According to PBE0-D3(BJ)//ωB97X-D3(BJ), the gas-phase dissociative ionization e⁻ + LiCp → Li + Cp⁺ + 2 e⁻ (remark: not checked against measurements) has a thermochemical threshold energy at 0 K of 11.76 eV.
At the B2GP-PLYP-D3(BJ)//ωB97X-D3(BJ) level, the gas-phase dissociative ionization e⁻ + GaH2(NH3) → GaH(NH3)⁺ + H + 2 e⁻ (remark: not checked against measurements) shows a thermochemical threshold energy at 0 K of 8.85 eV.
According to ωB97M-V//ωB97X-D3(BJ), the gas-phase dissociative electron attachment e⁻ + CH3 → CH2 + H⁻ (remark: not checked against measurements) has a thermochemical threshold energy at 0 K of 3.95 eV.
At the B2GP-PLYP-D3(BJ)//ωB97X-D3(BJ) level, the gas-phase DEA reaction MgH(OH) + e⁻ → Mg(OH) + H⁻ (remark: not checked against measurements) shows a thermochemical threshold energy at 0 K of 2.35 eV.
At the PBE0-D3(BJ)//ωB97X-D3(BJ) level, the ionizing collision of an electron with a free InF₂(OH) molecule producing InF(OH) + F⁺ + 2e (remark: not checked against measurements) shows a thermochemical threshold energy at 0 K of 21.71 eV.
According to B2GP-PLYP-D3(BJ)//ωB97X-D3(BJ), the gas-phase dissociative ionization e⁻ + SnH2(NMe2)2 → SnH(NMe2)2 + H⁺ + 2 e⁻ (remark: not checked against measurements) has a thermochemical threshold energy at 0 K of 16.44 eV.
According to CCSD(T)//ωB97X-D3(BJ), the gas-phase dissociative electron attachment e⁻ + MoEtCl → MoEt⁻ + Cl (remark: not checked against measurements) has a thermochemical threshold energy at 0 K of 3.80 eV.
At the B2GP-PLYP-D3(BJ)//ωB97X-D3(BJ) level, the gas-phase dissociative electron attachment e⁻ + NiH(dmap) → Ni(dmap) + H⁻ (dmap: 1-dimethylamino-2-propoxo) (remark: not checked against measurements; spin-contaminated; an electronic state is unsure) shows a thermochemical threshold energy at 0 K of 2.87 eV.
According to B2GP-PLYP-D3(BJ)//ωB97X-D3(BJ), dissociative electron attachment to gas-phase BF(OH)₂ yielding B(OH)₂⁻ + F (remark: not checked against measurements) has a thermochemical threshold energy at 0 K of 6.77 eV.
At the PBE0-D3(BJ)//ωB97X-D3(BJ) level, the gas-phase ion-pair formation e⁻ + SiF3(acac) → SiF2(acac)⁺ + F⁻ + e⁻ (acac: acetylacetonato) (remark: not checked against measurements) shows a thermochemical threshold energy at 0 K of 7.94 eV.
At the CCSD(T)//ωB97X-D3(BJ) level, the gas-phase electron–CH₂FCl collision process yielding the CH₂F⁺ fragment ion, a neutral Cl atom and 2 free electrons shows a thermochemical threshold energy at 0 K of 12.56 eV.
At the r2SCAN-D4//ωB97X-D3(BJ) level, the gas-phase dissociative electron attachment e⁻ + WO2(OEt)2 → WO(OEt)2 + O⁻ (remark: not checked against measurements) shows a thermochemical threshold energy at 0 K of 5.79 eV.
According to PBE0-D3(BJ)//ωB97X-D3(BJ), electron-attachment-induced NH₂ loss from gas-phase PH₂(NH₂) giving PH₂⁻ (remark: not checked against measurements) has a thermochemical threshold energy at 0 K of 1.98 eV.
According to CCSD(T)//ωB97X-D3(BJ), dissociative electron attachment to gas-phase TaHCl₃ yielding TaHCl₂⁻ + Cl (remark: not checked against measurements; a ground state's spin is unsure) has a thermochemical threshold energy at 0 K of 3.46 eV.
At the PBE0-D3(BJ)//ωB97X-D3(BJ) level, the gas-phase ion-pair formation e⁻ + TeOCl2 → TeOCl⁺ + Cl⁻ + e⁻ (remark: not checked against measurements) shows a thermochemical threshold energy at 0 K of 8.34 eV.
According to ωB97M-V//ωB97X-D3(BJ), the gas-phase dissociative electron attachment e⁻ + Hf(OMe)4(OH2) → Hf(OMe)4⁻ + H2O (remark: not checked against measurements) has a thermochemical threshold energy at 0 K of 1.21 eV.
According to CCSD(T)//ωB97X-D3(BJ), electron-attachment-induced NH₂ loss from gas-phase WO(NH₂) giving WO⁻ (remark: not checked against measurements) has a thermochemical threshold energy at 0 K of 2.83 eV.
At the r2SCAN-D4//ωB97X-D3(BJ) level, the ionizing collision of an electron with a free CF₃CH₂CH₃ molecule producing CH₃CHCF₃ + H⁺ + 2e (parent molecule: 1,1,1-trifluoropropane) shows a thermochemical threshold energy at 0 K of 17.64 eV.
At the CCSD(T)//ωB97X-D3(BJ) level, the gas-phase dissociative electron attachment e⁻ + Sn(OMe)3 → Sn(OMe)2 + OCH3⁻ (remark: not checked against measurements) shows a thermochemical threshold energy at 0 K of -0.31 eV.
At the ωB97M-V//ωB97X-D3(BJ) level, the gas-phase dissociative ionization e⁻ + InMe3(NH3) → InMe2(NH3) + CH3⁺ + 2 e⁻ (remark: not checked against measurements) shows a thermochemical threshold energy at 0 K of 12.60 eV.
According to B2GP-PLYP-D3(BJ)//ωB97X-D3(BJ), the gas-phase ion-pair formation e⁻ + BCl(OEt) → BCl⁻ + OEt⁺ (rearranged) + e⁻ (remark: not checked against measurements) has a thermochemical threshold energy at 0 K of 10.61 eV.
According to CCSD(T)//ωB97X-D3(BJ), the gas-phase dissociative ionization e⁻ + GeMe(NH2)3 → GeMe(NH2)2⁺ + NH2 + 2 e⁻ (remark: not checked against measurements) has a thermochemical threshold energy at 0 K of 9.70 eV.
At the B2GP-PLYP-D3(BJ)//ωB97X-D3(BJ) level, the gas-phase ion-pair formation e⁻ + BHF2 → BHF⁺ + F⁻ + e⁻ (remark: not checked against measurements) shows a thermochemical threshold energy at 0 K of 11.93 eV.
According to CCSD(T)//ωB97X-D3(BJ), the gas-phase DEA reaction SbFBr₂ + e⁻ → SbFBr + Br⁻ (remark: not checked against measurements) has a thermochemical threshold energy at 0 K of -0.40 eV.
At the B2GP-PLYP-D3(BJ)//ωB97X-D3(BJ) level, the gas-phase dissociative ionization e⁻ + pyrazine → C4H3N2 (SMILES [c]1cnccn1) + H⁺ + 2 e⁻ (remark: this method's mean absolute error is over its lab check's limit) shows a thermochemical threshold energy at 0 K of 18.13 eV.
According to B2GP-PLYP-D3(BJ)//ωB97X-D3(BJ), the gas-phase dissociative ionization e⁻ + Ir(hfac)(C2H4)2 → Ir(C2H4)2⁺ + hfac + 2 e⁻ (hfac: hexafluoroacetylacetonato) (remark: not checked against measurements; a ground state's spin is unsure) has a thermochemical threshold energy at 0 K of 11.82 eV.
According to B2GP-PLYP-D3(BJ)//ωB97X-D3(BJ), the gas-phase dissociative ionization e⁻ + tBuCOOH → tBu + HOCO⁺ + 2 e⁻ (parent molecule: pivalic acid) (remark: this method's mean absolute error is over its lab check's limit) has a thermochemical threshold energy at 0 K of 11.74 eV.
At the CCSD(T)//ωB97X-D3(BJ) level, the fragmentation of gaseous Sc(NH₂)₃ into Sc(NH₂)₂ and NH₂⁻ upon electron capture (remark: not checked against measurements) shows a thermochemical threshold energy at 0 K of 3.72 eV.
At the B2GP-PLYP-D3(BJ)//ωB97X-D3(BJ) level, gas-phase S⁺ formation via e⁻ + ZrS → Zr + S⁺ + 2e⁻ (remark: not checked against measurements; a ground state's spin is unsure; an atom's spin-orbit lowering may be too small) shows a thermochemical threshold energy at 0 K of 15.91 eV.
At the B2GP-PLYP-D3(BJ)//ωB97X-D3(BJ) level, the gas-phase dissociative ionization e⁻ + GaCl(NMe2) → Ga(NMe2)⁺ + Cl + 2 e⁻ (remark: not checked against measurements) shows a thermochemical threshold energy at 0 K of 9.89 eV.
According to B2GP-PLYP-D3(BJ)//ωB97X-D3(BJ), the gas-phase dissociative ionization e⁻ + Ir(acac)(CO)2 → Ir(acac)(CO)⁺ + CO + 2 e⁻ (acac: acetylacetonato) (remark: not checked against measurements) has a thermochemical threshold energy at 0 K of 10.81 eV.
According to B2GP-PLYP-D3(BJ)//ωB97X-D3(BJ), the gas-phase ion-pair formation e⁻ + Me2SO → CH3SO⁻ + CH3⁺ + e⁻ (parent molecule: dimethyl sulfoxide) (remark: not checked against measurements) has a thermochemical threshold energy at 0 K of 10.98 eV.